Calculated properties

* wolframite InTaO4 (P2/c): LAK formation energy -2.75 eV per atom